LAK on r2SCAN geometries predicts that an O atom (neighbours Ga at 1.89 Å (which has 4 O), Ga at 1.94 Å (3 O), In at 2.23 Å (5 O), In at 2.24 Å (6 O); 2.74 Å from the defect) at an O vacancy (charge +1; the missing O was bonded to 3 Ga; nearest metals Ga at 1.8 Å, Ga at 2.3 Å, Ga at 2.7 Å, Ga at 2.9 Å and Ga at 3.0 Å) in In-Ga-O in the amorphous phase (In:Ga at. ratio 1:2) (remark: a learned potential made the glass; it may ionize in a larger cell; this form is never the stable one in HSE06) has a s-projected atomic spin population (PAW sphere) of 0.007 electrons and an atomic p spin population (PAW sphere) of 0.041 electrons. r2SCAN predicts that an O atom (neighbours Ga at 1.83 Å (which has 3 O), Ga at 1.85 Å (4 O), Zn at 1.91 Å (4 O); 2.95 Å from the defect) at an O vacancy (charge +1; the missing O was bonded to 1 Ga and 2 Zn; nearest metals Ga at 1.8 Å, Zn at 2.1 Å, Zn at 2.2 Å, Ga at 2.9 Å and Ga at 3.3 Å) in amorphous Ga-Zn oxide (Ga:Zn = 1:1) (remark: a learned potential made the glass; this form is never the stable one in HSE06) has a s-projected atomic spin population (PAW sphere) of 0.011 electrons and an atomic p spin population (PAW sphere) of 0.047 electrons. HSE06 on r2SCAN geometries predicts that an O atom (neighbours Ga at 1.89 Å (which has 4 O), In at 2.07 Å (5 O), In at 2.26 Å (4 O); 3.91 Å from the defect) at an O vacancy holding one H (charge 0; as H on metal; the missing O was bonded to 2 In and 2 Zn; nearest metals In at 2.1 Å, Zn at 2.4 Å, In at 2.4 Å, Zn at 2.6 Å and Ga at 4.1 Å) in amorphous InGaZnO4 of low density (5.24 g/cm³) (remark: a learned potential made the glass; this form is never the stable one in HSE06) has a s-projected atomic spin population (PAW sphere) of 0.008 electrons and an atomic p spin population (PAW sphere) of 0.058 electrons. HSE06 on r2SCAN geometries gives a Zn atom (neighbours O at 1.96, 1.99, 1.99 and 2.06 Å; nearest metal Ga at 2.82 Å; 4.5 Å from the defect) at an O vacancy (charge +1; the missing O was bonded to 1 Ga and 2 Zn; nearest metals Zn at 1.5 Å, Ga at 2.0 Å, Zn at 2.8 Å, Ga at 3.0 Å and Zn at 3.1 Å) in Ga-Zn-O in the amorphous phase (Ga:Zn at. ratio 2:1) (remark: a learned potential made the glass; this form is never the stable one in HSE06) a s-projected atomic spin population (PAW sphere) of 0.002 electrons, an atomic p spin population (PAW sphere) of 0.002 electrons and an on-site d spin population (PAW sphere) of 0.001 electrons. HSE06 on r2SCAN geometries gives an O atom (neighbours Ga at 1.82 Å (which has 4 O), Ga at 1.85 Å (4 O), Zn at 2.05 Å (5 O); 2.32 Å from the defect) at interstitial H (charge 0; as H on metal; nearest metals Zn at 1.7 Å, Ga at 2.1 Å, Ga at 2.6 Å, Ga at 2.7 Å and Ga at 3.1 Å) in amorphous multicomponent oxide with In, Ga and Zn cations in a mole ratio of 1:4:1 (remark: a learned potential made the glass; this form is never the stable one in HSE06) a s-projected atomic spin population (PAW sphere) of 0.005 electrons and an atomic p spin population (PAW sphere) of 0.077 electrons. r2SCAN gives a Ga atom (neighbours O at 1.86, 1.91, 1.92, 1.92 and 2.09 Å; nearest metal Ga at 2.85 Å; 3.89 Å from the defect) at an O vacancy (charge +1; the missing O was bonded to 3 Ga; nearest metals Ga at 1.6 Å, Ga at 2.8 Å, Ga at 2.9 Å, Ga at 3.2 Å and Ga at 3.3 Å) in amorphous Ga2O3 (remark: a learned potential made the glass; this form is never the stable one in HSE06) a s-projected atomic spin population (PAW sphere) of 0.001 electrons, an atomic p spin population (PAW sphere) of 0.000 electrons and an on-site d spin population (PAW sphere) of 0.000 electrons. r2SCAN predicts that an H atom (neighbours Ga at 1.58 Å (which has 3 O), In at 2.10 Å (5 O); nearest O at 2.61 and 2.84 Å) at an O vacancy holding one H (charge 0; as H on metal; the missing O was bonded to 1 In and 2 Ga; nearest metals Ga at 1.8 Å, Ga at 2.0 Å, In at 2.1 Å, Ga at 3.6 Å and Ga at 3.6 Å) in In-Ga-O in the amorphous phase (In:Ga at. ratio 1:5) (remark: a learned potential made the glass; it may ionize in a larger cell; this form is never the stable one in HSE06) has a s-projected atomic spin population (PAW sphere) of 0.018 electrons. LAK on r2SCAN geometries predicts that an In atom (neighbours O at 2.11, 2.12, 2.17, 2.18 and 2.22 Å; nearest metal Ga at 3.00 Å; 2.24 Å from the defect) at an O vacancy (charge +1; the missing O was bonded to 4 In; nearest metals In at 2.1 Å, In at 2.2 Å, In at 2.6 Å, In at 2.6 Å and In at 3.7 Å) in amorphous multicomponent oxide with In, Ga and Zn cations in a mole ratio of 3:1:1 (remark: a learned potential made the glass; the structure isn't a minimum in HSE06; it may ionize in a larger cell; this form is never the stable one in HSE06) has a s-projected atomic spin population (PAW sphere) of 0.027 electrons, an atomic p spin population (PAW sphere) of 0.020 electrons and an on-site d spin population (PAW sphere) of 0.006 electrons. r2SCAN predicts that an O atom (neighbours Ga at 1.84 Å (which has 4 O), Ga at 1.87 Å (3 O), Ga at 1.93 Å (5 O); 2.26 Å from the defect) at an O vacancy (charge +1; the missing O was bonded to 1 Ga and 3 Zn; nearest metals Zn at 1.4 Å, Ga at 1.6 Å, Ga at 3.2 Å, Zn at 3.2 Å and Ga at 3.6 Å) in amorphous multicomponent oxide with In, Ga and Zn cations in a mole ratio of 1:3:2 (remark: a learned potential made the glass; this form is never the stable one in HSE06) has a s-projected atomic spin population (PAW sphere) of 0.005 electrons and an atomic p spin population (PAW sphere) of 0.060 electrons. HSE06 on r2SCAN geometries gives an O atom (neighbours Zn at 1.97 Å (which has 4 O), In at 2.09 Å (3 O), In at 2.31 Å (6 O), In at 2.40 Å (5 O); 3.37 Å from the defect) at an O vacancy holding one H (charge 0; as H on metal; the missing O was bonded to 3 In; nearest metals In at 1.7 Å, Zn at 2.4 Å, In at 2.5 Å, Zn at 2.5 Å and Zn at 3.2 Å) in In-Zn-O in the amorphous phase (In:Zn at. ratio 2:1) (remark: a learned potential made the glass; the structure isn't a minimum in HSE06; it may ionize in a larger cell; this form is never the stable one in HSE06) a s-projected atomic spin population (PAW sphere) of 0.003 electrons and an atomic p spin population (PAW sphere) of 0.064 electrons. LAK on r2SCAN geometries predicts that a Zn atom (neighbours O at 1.91, 1.92, 2.06 and 2.29 Å; nearest metal Ga at 2.95 Å; 4.7 Å from the defect) at an O vacancy (charge +1; the missing O was bonded to 1 Ga and 3 Zn; nearest metals Ga at 1.8 Å, Zn at 1.9 Å, Zn at 2.3 Å, Zn at 2.7 Å and Zn at 3.0 Å) in amorphous multicomponent oxide with In, Ga and Zn cations in a mole ratio of 1:3:6 (remark: a learned potential made the glass; this form is never the stable one in HSE06) has a s-projected atomic spin population (PAW sphere) of 0.003 electrons, an atomic p spin population (PAW sphere) of 0.002 electrons and an on-site d spin population (PAW sphere) of 0.001 electrons. HSE06 on r2SCAN geometries predicts that an In atom (neighbours O at 2.07, 2.13, 2.14, 2.18 and 2.21 Å; nearest metal In at 3.05 Å; 4.52 Å from the defect) at an O vacancy (charge +1; the missing O was bonded to 2 In and 2 Zn; nearest metals Zn at 2.0 Å, In at 2.1 Å, In at 2.3 Å, Zn at 2.4 Å and In at 3.2 Å) in amorphous multicomponent oxide with In, Ga and Zn cations in a mole ratio of 1:1:2 (remark: a learned potential made the glass; this form is never the stable one in HSE06) has a s-projected atomic spin population (PAW sphere) of 0.004 electrons, an atomic p spin population (PAW sphere) of 0.002 electrons and an on-site d spin population (PAW sphere) of 0.000 electrons.